Simulation summary

Compound	System	Theory	Remark	Mean initial-state 1s binding energy of the 17 Ga atoms bound to 4 O minus that of all Ga atoms [eV]
a-InGaZnO (In:Ga:Zn = 1:1:2)	18 Ga atoms, defect-free, melt-quenched sample 7	r²SCAN	not checked against measurements; a learned potential made the glass	-0.01